Calculated properties

Ti_3 cluster on graphene (unreacted adsorbed state) was studied in rev-vdW-DF2 (remark: the same calculation in r2SCAN+rVV10 missed its lab check), where its energy of the heaped or upright form less the flat-lying form equals 0.86 eV.
Within rev-vdW-DF2//r2SCAN+rVV10, the reaction HF(g) → HF(surface, split or whole) on HF-treated Al2O3(0001) (alpha phase, bare before treatment, 10.2 molecules adsorbed per nm²) (simulation cell with a 1.37 nm² cross-section parallel to the surface) (remark: not checked against measurements; a rebuilt layer, which a real surface needn't reach) is found to have a ΔE_r averaged over coverage from 0 to this value of -1.76 eV and a mean energy of reaction for raising the coverage from 7.3 per nm² to this value of -1.36 eV.
Within transition-state theory on rev-vdW-DF2//r2SCAN+rVV10, the reaction Hf(NMe2)4 → HfC8H24N4(H)* (in which the surface's O-H bond parts, with what it took from the surface in brackets; Hf(NMe2)4 = tetrakis(dimethylamido)hafnium) at a full inhibitor layer of butanethiol (bound by BuSH + OH* → C4H9S* + H2O; 3.3 per nm²), less one molecule per cell, on a-HfO2 with an OH site density of 6.7 sites/nm² (10 Pa gas pressure, 1.19 nm² cell) (remark: not checked against measurements; from a constrained structure, not a true saddle; one patch of a glass that a learned potential made; the product can fall back, so it assumes a further step that takes 1 s; with estimated vibrations) is found to have a log10 of net reaction events per site per second at 150 °C, disregarding competing reactions of -2.4, a log10 of net reaction events per site per second at 250 °C, disregarding competing reactions of -5.9 and a log10 of net reaction events per site per second at 350 °C, disregarding competing reactions of -8.3.
Within PBE0-D3(BJ) on r2SCAN+rVV10 geometries, the reaction Si-O + H2O → Si-OH + H-O of one molecule with one Si-O bond in amorphous Hf2Si2O5N2 (at one 1.59 Å bond picked as typical, with the attacked Si bonded to 4 O, and the leaving O to 1 Si and 1 Hf at an angle of 129° to the bond) (remark: barely checked against measurements; a learned potential made the glass; other bonds change too; probably about 0.2 eV too low, to judge by coupled cluster on molecules; the search is unsure in glasses with a metal; includes the molecule's move from another atom, where it may react more easily; the attacked bond doesn't fully break) is found to have an activation energy relative to the molecule's lowest-energy state next to the bond of 1.31 eV.
Within HSE06 on r2SCAN geometries, an O atom (bonded to 1 Ga and 3 Zn; 2.88 Å from the defect) at an O vacancy holding one H (charge -1; as H on metal; the missing O was bonded to 1 In and 2 Zn; nearest metals Zn at 1.9 Å, Zn at 2.3 Å, Zn at 2.9 Å, In at 2.9 Å and Zn at 3.3 Å) in amorphous In-Ga-Zn oxide (In:Ga:Zn = 1:1:2) (remark: such values missed their lab check; a learned potential made the glass; it may ionize in a larger cell; metals trap two of the electrons, and in HSE06 such forms are almost never as stable as charge +1; includes a lasting rearrangement of the glass) is found to have an electric quadrupole coupling constant C_Q of the O-17 nucleus of -2.63 MHz.
A Ga atom (bonded to 4 O; to 5 O without the defect; 2.45 Å from the defect) at an O vacancy holding two H (charge +2; as one H on metal and a hydroxyl; the missing O was bonded to 1 Ga and 3 Zn; nearest metals Zn at 1.8 Å, Zn at 1.9 Å, Zn at 2.1 Å, Ga at 2.4 Å and In at 3.4 Å) in In-Ga-Zn oxide (amorphous, 1:2:1 metal atomic ratio) was studied in r2SCAN meta-GGA (remark: not checked against measurements; a learned potential made the glass; without the cell's charged background, about 0.2 eV higher per unit of positive charge; with the core hole its sign may differ), where its Ga 1s XPS binding energy shift (initial-state approximation) referenced to the mean of all Ga sites in the defect-free film equals 0.02 eV and its initial-state Ga 1s core-level shift (CLS) from the same atom's binding energy in the pristine structure equals 0.40 eV.
Within ωB97M-V with measured sublimation enthalpies, the reaction Ru(CH3)Cp(CO)2(g) + 7 O2(g) → Ru(s) + 8 CO2(g) + 4 H2(g) (remark: this method missed its lab check) is found to have a heat of reaction at 298 K (ΔH) of -30.20 eV.
the gas-phase reaction CH3NCHC(CH2)OH → CH2C(OH)CHN + CH3 was studied in ωB97M(2)//PBE0-D3(BJ), where its molar enthalpy of reaction at 298 K equals 341.1 kJ/mol.